First-principles data

According to DFT-r2SCAN, ScB₄ (space group P4/mbm) has a ρ_calc of 3.12 g cm⁻³, a decomposition energy (negative if stable) of 24 meV/atom, an E_coh of 6.29 eV per atom and a N(E_F) of 0.11 per eV per atom.
At the DFT-r2SCAN level, Ca₁₂Ga₈Al₃SbSi₁₂N₃₆ (space group P1) shows a ρ_calc of 3.97 g cm⁻³ and an E_coh of 5.23 eV per atom.
According to r2SCAN+U+rVV10, Mn3H13P7O17 (space group P1) has a ρ_calc of 2.12 g cm⁻³ and a decomposition energy (negative if stable) of 35 meV/atom.
According to DFT-r2SCAN, V₂O₅ (vanadium pentoxide) (space group P-3m1) has a ρ_calc of 2.25 g cm⁻³, a decomposition energy (negative if stable) of 62 meV/atom and an E_coh of 5.78 eV per atom. Experiment gives V2O5 (orthorhombic, Pmmn) a cohesive energy of 3802 kJ/mol (atomization energy at 0 K). Experiment gives V2O5 (shcherbinaite, Pmmn) a density of 3.36 g/cm³ (synthetic).
According to r2SCAN+rVV10, Sr₃Ni₄ (space group P31m) has a ρ_calc of 4.55 g cm⁻³, a decomposition energy (negative if stable) of 66 meV/atom, an E_coh of 3.60 eV per atom and a N(E_F) of 0.65 per eV per atom.
At the DFT-r2SCAN level, Sc₂PtIn (space group Fm-3m) shows a ρ_calc of 8.38 g cm⁻³, a decomposition energy (negative if stable) of 124 meV/atom, an E_coh of 4.88 eV per atom and a N(E_F) of 0.56 per eV per atom.
According to r2SCAN+D4, Pt2GaGeSe8 (space group P2/m) has a ρ_calc of 7.60 g cm⁻³, a decomposition energy (negative if stable) of 55 meV/atom and a N(E_F) of 0.34 per eV per atom.
At the r2SCAN+rVV10 level, CoAuO₂ (space group P6₃/mmc) (nonmagnetic calculation) shows a ρ_calc of 11.03 g cm⁻³ and an E_coh of 4.59 eV per atom.
At the r2SCAN+rVV10 level, Li₂BiTaO₆ (space group R-3) shows a ρ_calc of 7.18 g cm⁻³, a decomposition energy (negative if stable) of 75 meV/atom and an E_coh of 5.22 eV per atom.
According to r2SCAN+rVV10, Zn2SnSe4 (space group I-4) has a ρ_calc of 5.35 g cm⁻³, a decomposition energy (negative if stable) of 27 meV/atom and an E_coh of 3.16 eV per atom.
According to DFT-r2SCAN, GeSi (space group R-3m) has a ρ_calc of 3.90 g cm⁻³, a decomposition energy (negative if stable) of 13 meV/atom and an E_coh of 4.26 eV per atom.
At the DFT-r2SCAN level, AgCu₆O₈ (space group Pmn2₁) shows a ρ_calc of 5.80 g cm⁻³ and a decomposition energy (negative if stable) of 46 meV/atom.